crystal & space group & method & remark & barrier to splitting adsorbed NH3 in r2SCAN [eV] & transition-state energy for splitting NH3 in r2SCAN [eV] \\
\hline
Al$_4$CaNi(0 0 1) surface & No. 51 & r2SCAN & on (001), N next to Ca, H to Al and Ca & 0.81 & -0.008 \\